Within r2SCAN, NaYbF₄ (space group #1) is found to have a shortest Na–F distance of 2.22 Å and a shortest Yb–F distance of 2.25 Å.
Sc₂ZrGa₄ (space group #139) was studied in r2SCAN, where its Sc 3d contribution to N(EF) in states per eV per Sc atom equals 0.90, its Zr 4d contribution to N(EF) in states per eV per Zr atom equals 1.56, its Ga 4s contribution to N(EF) in states per eV per Ga atom equals 0.014 and its Ga 4p contribution to N(EF) in states per eV per Ga atom equals 0.21.